Calculated properties

amorphous In-Zn-O with In:Zn = 1:3, O atom (bonded to 1 In and 3 Zn; 2.67 Å from the defect) at interstitial H (charge -1; as H on metal; nearest metals Zn at 1.6 Å, Zn at 1.9 Å, In at 2.9 Å, Zn at 3.0 Å and Zn at 3.0 Å) / r2SCAN (remark: not checked against measurements; a learned potential made the glass; usually not the lowest form at this charge; without the cell's charged background, about 0.2 eV higher per unit of positive charge; with the core hole its sign may differ) / initial-state chemical shift of the O 1s binding energy from its mean in the defect-free film -0.02 eV / initial-state ΔBE(O 1s) vs. the same atom without the defect -0.04 eV